Computed values

With PBEsol on rescaled r2SCAN geometries, we obtain for O_i migration in NbN (P-6m2) (remark: not checked against measurements; a lower path may have been missed) a [001] migration barrier ΔE_mig without zero-point vibrational energy (ZPVE) of 2.85 eV and an E_m along [001] (incl. r2SCAN ZPE) of 2.80 eV.
Calculations on C_i migration in RuO2 (P4_2/mnm) with r2SCAN+rVV10 on rescaled r2SCAN geometries (remark: not checked against measurements; run without spin, though r2SCAN would give the crystal moments; one hop wasn't confirmed by a DFT saddle, so a barrier may be higher) yield a [001] migration barrier ΔE_mig without zero-point vibrational energy (ZPVE) of 1.04 eV and an E_m along [001] (incl. r2SCAN ZPE) of 1.00 eV.